Simulation summary

When strontium indium sulfide (SrIn2S4) (Cccm) (at 300 kelvin) is calculated with r2SCAN+rVV10, the frequency below which heat is carried (50%) is 35 cm-1 and the frequency below which heat is carried (90%) is 116 cm-1.